First-principles data

| Crystal | Symmetry | Case | Functional | Remark | Result |
|---|---|---|---|---|---|
| Hf2TiNbN4 | #156 | - | PBEsol | - | mean atomic volume 10.7 A^3/atom |
| Ta2MoLi | #123 | - | PBEsol | - | orientation-averaged ρλ product 8.429 10⁻¹⁶ Ω m²; (ρλ)_ab 7.982 10⁻¹⁶ Ω m²; product of resistivity and electron mean free path along the c direction 9.489 10⁻¹⁶ Ω m²; Poisson's ratio from the Hill-averaged bulk and shear moduli 0.314; longitudinal acoustic velocity (polycrystalline average) 4.375 km s⁻¹; shear sound speed (polycrystalline) 2.278 km s⁻¹ |
| NbMo5 | #65 | - | HSE06 | - | mean atomic volume 15.8 A^3/atom |
| RbLiCdTe2 | #119 | - | optPBE-vdW | - | direction-averaged hole mass m_h (harmonic mean) 0.410 m_e |
| CoZn5 | #155 | - | SevenNet-l3i5 (machine-learned potential) | - | mean atomic volume 13.7 A^3/atom |
| KLiMgS2 | I-4m2 | - | r2SCAN | - | effective mass of electrons 0.32 m_e |
| orthorhombic Bi2SiO5 | #36 | +3.6% shear strain between [001] and [010] | HSE06+BSE | - | n_BSE(589 nm) 2.295 |
| Nb5Mo3C4 | #8 | - | optB88-vdW | doubtful: it includes the strain energy of another functional's geometry | formation energy -0.39 eV per atom |
| Ac3LuO6 | Cm | - | PBEsol | - | average distance from Ac to its 7 nearest neighbors 2.581 Å; average distance from Lu to its 7 nearest neighbors 2.516 Å |
| AlBiS2 | #13 | - | PET-OMat-S (machine-learned potential) | - | mean atomic volume 22.4 A^3/atom |
| Rb2TaCl3F | #71 | - | PBEsol | - | bulk modulus 37 GPa |
| MgSi2O5 | #63 | - | PBEsol | - | formation energy -2.68 eV per atom |